First-principles data

Cs₃Zn₄Sb₅O₁₈ (space group C2/m, No. 12) by r2SCAN+rVV10 → volume 17.7 Å³ per atom
MgCoNi (space group Cmcm, No. 63) by r2SCAN → volume 13.1 Å³ per atom